According to LAK on r2SCAN geometries, a Ga atom (bonded to 4 O; 3.28 Å from the defect) at interstitial H (charge -1; as a hydroxyl; nearest metals Ga at 2.5 Å, Zn at 2.6 Å, Ga at 2.6 Å, In at 2.8 Å and Ga at 3.0 Å) in a-InGaZnO4 (cooling rate 270 K/ps) (remark: such values missed their lab check; a learned potential made the glass; metals trap two of the electrons, and in HSE06 such forms are almost never as stable as charge +1; includes a lasting rearrangement of the glass) has a quadrupole coupling C_Q of ⁷¹Ga of 15.9 MHz.